Computed values

* SrCaS2 in No. 166: vdW-DF-cx heat of formation -2.4 eV/atom